Simulation summary

amorphous MoO$_{3}$ with an OH density of 4.1 nm⁻², as a model of native Mo oxide, reaction OH* + EtOH → OEt* + H2O (EtOH = ethanol), 1.46 nm² supercell by HSE06-D3(BJ)//r2SCAN+rVV10 (remark: not checked against measurements; one patch of a glass that a learned potential made) -> reaction energy from the separated reactants to the separated products -0.22 eV
SiCl$_{2}$F* → SiCl$_{2}$* + F* on the Si-terminated (10$\bar{1}$1) surface of hexagonal MoSi$_{2}$ by r2SCAN+rVV10//rev-vdW-DF2 (remark: not checked against measurements) -> reaction energy at infinite separation of the adsorbed species -0.27 eV